Crystal  Symmetry  System  Theory  Result
Zn2TeSe  R3m  (01-18) surface  r2SCAN+rVV10  surface formation energy 0.46 J m⁻²
C54 TiSi2  Fddd  (011) surface  DFT-r2SCAN  surface formation energy 2.01 J m⁻²
SrAl2SiO3N2  P212121  (001) surface  DFT-r2SCAN  ionization potential 4.64 eV
Li₂NiGe₂  #127  (110) surface plane, nonmagnetic calculation  DFT-r2SCAN  workfunction 3.38 eV